ordered Hg0.25Zn0.75Se (#156) by PBEsol (remark: doubtful) => lattice thermal conductivity along the c axis at 300 K 1.186 W/(m K)
1T-HfS2 (P-3m1) by r²SCAN+D3(BJ) (remark: doubtful: two programs disagree under rVV10) => lattice thermal conductivity along the c axis at 300 K 2.776 W/(m K)
TeAsI (P3m1) by rVV10 (remark: doubtful) => lattice thermal conductivity along the c axis at 300 K 0.989 W/(m K)
Mg3BN3 (#123), P4/mmm before relaxation by r²SCAN (remark: doubtful: the k-mesh, or the interpolation on it, may be too coarse) => lattice thermal conductivity along the c axis at 300 K 12.86 W/(m K)
MgZn4S4Se (#160) by PBEsol (remark: doubtful) => lattice thermal conductivity along the c axis at 300 K 8.589 W/(m K)
InGa3Al4Sb8 (R3m) by PBEsol (remark: doubtful) => lattice thermal conductivity along the c axis at 300 K 9.569 W/(m K)
InAl4P2Sb3 (R3m) by r²SCAN (remark: doubtful) => lattice thermal conductivity along the c axis at 300 K 6.542 W/(m K)
SrNbNO2 (#108) by PBEsol (remark: doubtful) => lattice thermal conductivity along the c axis at 300 K 5.074 W/(m K)
AlBN2 (#160), under 10 GPa pressure by PBEsol (remark: doubtful) => lattice thermal conductivity along the c axis at 300 K 52.34 W/(m K)
MgZn6Se7 (R3m) by r²SCAN (remark: doubtful) => lattice thermal conductivity along the c axis at 300 K 11.66 W/(m K)
Cd3Zn2STe4 (#160) by r²SCAN (remark: doubtful) => lattice thermal conductivity along the c axis at 300 K 2.942 W/(m K)
Sn2Ge3SiN8 (#160), +1.5% strain applied along the [0001] axis by PBEsol (remark: doubtful: two programs disagree under PBEsol) => lattice thermal conductivity along the c axis at 300 K 10.46 W/(m K)